DFT results

A carbon-on-silicon antisite paired with substitutional sulfur on the carbon site (CSi–SC) in 4H-SiC (4H polytype, charge +1, spin 1/2, on the hexagonal site of C and the quasi-cubic site of Si, about Cs symmetry, nucleus: C with 1 C at 1.56 Å and 3 Si at 1.89 to 1.96 Å, 1.56 Å from the atom with the most spin, mean of 2 alike) was studied in HSE06 hybrid DFT, where its A(¹³C) principal value (smallest in magnitude) equals -13.1 MHz, its A(¹³C) principal value (second largest in magnitude) equals -17.0 MHz, its principal ¹³C hyperfine coupling constant of largest magnitude equals -18.7 MHz and its core contribution to A_iso(¹³C) equals 1.26 MHz.